DFT results

DFT (r2SCAN) run on orthorhombic Zn2PdCa2 (Immm), (101) slab, outermost layer 2 Zn, subsurface Ca finished: vacuum work function = 4.00 eV
DFT (r2SCAN) run on half-Heusler BiPdHo, (100) slab, outermost layer half a plane of Pd, subsurface HoBi finished: vacuum work function = 3.56 eV
r²SCAN+rVV10 run on PtBi2 (Pbca), (010) surface, ending in Bi over Pt finished: vacuum work function = 4.54 eV
DFT (r2SCAN) run on hexagonal Zn6Gd2Ge3 (P-62m), (10-10) slab, outermost layer Ge, subsurface Gd finished: vacuum work function = 3.73 eV
r²SCAN+rVV10 run on orthorhombic TaAuTe5 (Cmcm), (021) slab, outermost layer Te, subsurface Au and Te finished: vacuum work function = 4.49 eV
DFT (r2SCAN) run on cubic PtBaGe (P213), (110) slab, outermost layer Ba, subsurface PtBaGe finished: vacuum work function = 2.22 eV
DFT (r2SCAN) run on hexagonal Ni4LaB (P6/mmm), (10-10) slab, outermost layer La2Ni2, subsurface NiB finished: vacuum work function = 3.30 eV
DFT (r2SCAN) run on monoclinic Zn3Ni2Ca4 (C2/m), (001) slab, outermost layer Ca, subsurface Zn finished: vacuum work function = 2.93 eV